When FeIrSc4 (space group #123) is calculated with DFT-r2SCAN (remark: doubtful: it includes the strain energy of another functional's geometry), the formation energy is -0.37 eV per atom.

We ran DFT-PBEsol on Ga2MgPd5 (space group #139) and found that its formation energy is -0.64 eV per atom.